Calculated properties

Formula & Symmetry & System & Theory & Result \\
\hline
ordered In$_{0.8}$Ga$_{0.2}$P$_{0.8}$As$_{0.2}$ & I-4m2 & at 1 GPa & rMS-RPBEl & calculated smallest direct gap 0.704 eV \\
Al2 Ga1 P1 Sb2 & Imm2 & - & HSE06 & calculated smallest direct gap 1.279 eV \\
MgLa$_2$HfO$_6$ (magnesium lanthanum hafnium oxide) & R3 & - & HSE06 & calculated band gap 6.33 eV \\
LiSe$_8$ (lithium selenide) & C2/m & - & PBEsol+D3(BJ)+SOC & calculated band gap 0.00 eV \\